Computed values

With r2SCAN+rVV10, we obtain for benzene adsorbed on amorphous SiO2 with 4.1 Si-CH3 per nm² (coverage 0.69 per nm², intact) (remark: one small patch, and a learned potential made the glass) an E_def,surf of 0.01 eV, an adsorbate deformation energy of 0.00 eV, an interaction term of the adsorption energy, with adsorbate and surface in their deformed geometries of -0.60 eV and a nonlocal vdW term of the adsorption energy of -0.40 eV. With r2SCAN+rVV10, we obtain for CF4 on the Si(100)-(2×1):Cl surface, one Cl on every dimer atom (undissociated, 0.85 molecules/nm²) an E_def,surf of 0.00 eV, an adsorbate deformation energy of 0.00 eV, an interaction term of the adsorption energy, with adsorbate and surface in their deformed geometries of -0.16 eV, a nonlocal vdW term of the adsorption energy of -0.11 eV, an adsorption-induced change in zero-point energy of 0.01 eV and an ω_max of the adsorbate (harmonic) of 1241 cm^-1.